{"formula": "clean AlN(10-10)", "case": "N atom (in H3N2; bonded to H and N, and to Al of the surface) of the adsorbed product of the step N2H4 → NHNH2* + H* (N2H4 dissociates at a bond to H), coverage = 1.08/nm2", "xc": "PBEsol ΔSCF on r2SCAN+rVV10 geometries", "remark": "not checked against measurements; the product may have lower forms", "ΔE_B(N 1s) relative to N coordinated by 2 H and one N in N2H4 gas [eV]": -2.32}
{"formula": "α-cristobalite SiO2(101) surface with 4.9 single silanol groups per nm²", "case": "N atom (in a molecule with no bond to the surface; bonded to 2 C and Ta; one of 5 alike) of intact adsorbed Ta(NMe2)5, coverage = 0.61/nm2", "xc": "r2SCAN ΔSCF on r2SCAN+rVV10 geometries", "remark": "not checked against measurements; at best metastable, as a reacted form is lower", "nitrogen 1s core-level binding-energy shift relative to N bonded to 2 C and Ta in gaseous Ta[N(CH3)2]5, mean of 5 atoms of this kind [eV]": 0.00, "ΔBE_initial(N 1s) vs. N bonded to 2 C and Ta in gas-phase Ta(NMe2)5, 5-atom mean [eV]": 0.53, "final-state effect in the N 1s core-level binding energy shift with respect to N coordinated to 2 C and Ta in gas-phase PDMAT, averaged over 5 such atoms [eV]": -0.53}
{"formula": "hydroxylated monoclinic ZrO2(-111), with 4.5 bridging OH per nm²", "case": "N atom (bonded to H, C and Si; accepting an H bond from O) of intact adsorbed SiH2(NHtBu)2, coverage 0.75 per nm²", "xc": "r2SCAN ΔSCF on r2SCAN+rVV10 geometries", "remark": "not checked against measurements; a bond of the surface opens", "core-level N 1s binding-energy shift (relative to N bonded to H, C and Si in gaseous SiH2(NHtBu)2) [eV]": -0.76, "initial-state part of the N 1s shift (relative to N bonded to H, C and Si in gaseous SiH2(NHtBu)2) [eV]": 0.59, "final-state (screening) part of the N 1s shift (relative to N bonded to H, C and Si in gaseous SiH2(NHtBu)2) [eV]": -1.35}
{"formula": "monoclinic HfO2", "sg": "P21/c", "case": "N on O's site next to Nb on Hf's site, charge 0, on the O site with 4 Hf at 2.14 to 2.25 Å, atom: N with 1 Nb at 1.94 Å and 3 Hf at 2.19 to 2.27 Å, part of the defect", "xc": "HSE06 ΔSCF on r2SCAN geometries", "remark": "such values missed their lab check", "N 1s core-level binding energy shift relative to substitutional N on the O site in charge state -1 [eV]": 0.79}
{"formula": "bare (0001)-oriented ruthenium surface", "case": "N atom (bonded to C and Ta, and to Ru of the surface) of intact adsorbed Ta(NtBu)(NEt2)3, coverage = 0.63/nm2", "xc": "RPBE ΔSCF on r2SCAN+rVV10 geometries", "remark": "not checked against measurements", "core-level N 1s binding-energy shift (relative to N bonded to C and Ta in gaseous Ta(NtBu)(NEt2)3, after adding the adsorbate-free surface's work function) [eV]": 0.17}
{"formula": "clean NiSi(010) (Pnma setting, b the shortest axis)", "case": "N atom (bonded to 2 C and Sn, and to Ni of the surface; one of 2 alike) of intact adsorbed Sn(NMe2)4, coverage = 0.44/nm2", "xc": "r2SCAN ΔSCF on r2SCAN+rVV10 geometries", "remark": "not checked against measurements; the thin slab distorts; the surface is metastable, as it has a lower form; at best metastable, as a reacted form is lower", "vacuum-referenced N 1s binding-energy shift (using the adsorbate-free surface work function) relative to N bonded to 2 C and Sn in gaseous Sn(NMe2)4 [eV]": -1.41, "N 1s initial-state CLS (vs. N bonded to 2 C and Sn in gas-phase TDMASn, adsorbate-free surface work function added) [eV]": 1.01, "final-state (screening) part of the N 1s shift (relative to N bonded to 2 C and Sn in gaseous Sn(NMe2)4, after adding the adsorbate-free surface's work function) [eV]": -2.42}
{"formula": "Si3N4 on the polar faces of GaN", "case": "N atom (bonded to 1 N at 1.52 Å, 2 Si at 1.90 to 1.92 Å and 1 Ga at 2.14 Å; 0.0 Å from the defect's centre; 1.4 Å into the amorphous Si3N4 from the interface at the Ga face (0001) of GaN) at an N dangling bond (backed by two Si and one Ga) (charge +1; 1.4 Å into the amorphous Si3N4 from the interface at the Ga face (0001) of GaN) in a stack", "xc": "HSE06 ΔSCF", "remark": "atoms' shifts narrowly missed their lab check; one small model of the interface", "change in the same atom's N 1s binding energy on introducing the defect [eV]": 1.94}
{"formula": "bare β-Si3N4 (0001) surface", "case": "N atom (in C11H22HfN3; bonded to 2 C and Hf) of reacted HfCp(NMe2)3 (split into C11H22HfN3 (on N and Si) and H (on N)), coverage = 0.67/nm2", "xc": "HSE06 ΔSCF on r2SCAN+rVV10 geometries", "remark": "not checked against measurements; the surface is metastable, as it has a lower form; other products may be lower", "N 1s CLS referenced to N bonded to 2 C and Hf in free CpHf(NMe2)3, average of 3 like atoms [eV]": 1.06}
{"formula": "hexagonal La2O3", "sg": "P-3m1", "case": "N on O's site next to Zr on La's site, charge 0, on the O site with 4 La at 2.37 to 2.45 Å, atom: N with 1 Zr at 1.97 Å and 3 La at 2.39 Å, part of the defect", "xc": "PBEsol ΔSCF on r2SCAN geometries", "remark": "such values missed their lab check", "N 1s core-level binding energy shift relative to substitutional N on the O site in charge state -1 [eV]": 0.78}
{"formula": "epitaxial Al0.25Ga0.75N on GaN(0001) with no misfit strain relaxation", "case": "N atom (bonded to 4 Ga at 1.88 to 1.99 Å; 2.7 Å from the defect's centre; 4.3 Å into the GaN from the interface at the Ga face (0001) of GaN) at interstitial H (charge +1; 2.4 Å into the GaN from the interface at the Ga face (0001) of GaN) in a stack", "xc": "r2SCAN ΔSCF on HSE06 geometries", "remark": "atoms' shifts narrowly missed their lab check; one small model of the interface; the alloy is an ordered stand-in", "change in the same atom's N 1s binding energy on introducing the defect [eV]": 0.55}
{"formula": "a-Al2O3 functionalized with OH at 7.2 groups/nm²", "case": "N atom (in C12H33N4Zr; bonded to 2 C and Zr; one of 3 alike) of reacted Zr(NEtMe)4 (turned into C12H33N4Zr (with H from the slab, on O)), coverage = 0.45/nm2", "xc": "r2SCAN ΔSCF on r2SCAN+rVV10 geometries", "remark": "not checked against measurements; one small patch, and a learned potential made the glass; the surface is metastable, as it has a lower form; other products may be lower", "N 1s binding energy minus that of N bonded to 2 C and Zr in gas-phase Zr(NEtMe)4 [eV]": 0.22, "initial-state part of the N 1s shift (relative to N bonded to 2 C and Zr in gaseous Zr(NEtMe)4) [eV]": 0.83, "final-state (screening) part of the N 1s shift (relative to N bonded to 2 C and Zr in gaseous Zr(NEtMe)4) [eV]": -0.61}
{"formula": "Al0.25Ga0.75N with Si3N4 films on its polar faces", "case": "N atom (bonded to 1 Si at 1.78 Å, 1 Al at 1.92 Å and 2 Ga at 1.99 to 2.07 Å; 0.0 Å from the defect's centre; 0.6 Å into the Al0.25Ga0.75N from the interface at the N face (000-1) of Al0.25Ga0.75N) at an N dangling bond (backed by two Ga and one Al) (charge +1; 0.6 Å into the Al0.25Ga0.75N from the interface at the N face (000-1) of Al0.25Ga0.75N) in a stack", "xc": "r2SCAN ΔSCF on HSE06 geometries", "remark": "atoms' shifts narrowly missed their lab check; one small model of the interface; the defect has rebonded away from its first site", "change in the same atom's N 1s binding energy on introducing the defect [eV]": 0.17}